Computed values

When AlTh (Cmcm, No. 63) is calculated with DFT (r2SCAN) (remark: the magnetic order is undecided), the maximum local moment m_max is 0.16 μB, the net magnetization is 0.10 T, the spin polarization ratio at the Fermi energy (absolute value) is 22 % and the energy gain of the FM state over the most stable alternative spin configuration is 9 meV per magnetic atom.
When Cr4Na3F12 (R-3, No. 148) is calculated with r²SCAN+U, the net spin moment is 0.79 μB/atom.